DFT results

| Crystal | Symmetry | Method | Remark | Heat of formation [eV per atom] |
|---|---|---|---|---|
| orthorhombic Ti<sub>3</sub>S | Cmcm | HSE06 hybrid DFT | - | -0.93 |
| ZrRhPtIn | I-4m2 | PET-OMat-S (machine-learned potential) | - | -0.78 |
| tetragonal Ba<sub>3</sub>AlO<sub>4</sub>F | I4/mcm | HSE06 hybrid DFT | doubtful: it includes the strain energy of another functional's geometry | -3.08 |
| cubic ScPdAgZn | F-43m | mBEEF | - | -0.56 |